Simulation summary

TaMnSi [No. 189] was studied in DFT-PBE, where its bulk elastic modulus equals 204 GPa.
Within r²SCAN+rVV10, CsPb2ScO6 [No. 162] is found to have a crystal density of 5.65 g/cm3, an energy relative to the most stable decomposition products of 82 meV atom⁻¹ and a cohesive energy of 4.63 eV per atom.
NiReO4 [No. 65] was studied in r²SCAN+U, where its volume per atom equals 11 Å^3/atom.
LiB4F13 [No. 1] was studied in evGW0 from PBE, where its evGW0 direct band gap equals 15.06 eV.